Crystal	System	Theory	Remark	Result
B-on-Si substitution at the tetragonal-WSi2(110)/3C-SiC(111) coincidence interface, Si-terminated on the SiC side	0.71 nm² of interface per solute atom, surface cell ratio 4:9, relative rotation 0.2°, residual SiC strain -1.7% / -2.5%	r2SCAN	not checked against measurements; an idealized interface, with no sites tried inside the SiC	free-surface segregation energy from a substitutional site in bulk WSi2 (negative if bound) (solute on the WSi2 fracture surface) 0.01 eV
C substituting for Si at the coincidence interface of tetragonal WSi2(110) with N-terminated TiN(111)	0.71 nm² of interface per solute atom, surface cell ratio 4:9, relative rotation 0.2°, residual TiN strain 1.2% / 0.4%	r2SCAN	not checked against measurements; an idealized interface, with no sites tried inside the TiN; the fracture surfaces are metastable	free-surface segregation energy from a substitutional site in bulk WSi2 (negative if bound) (solute on the TiN fracture surface) -1.70 eV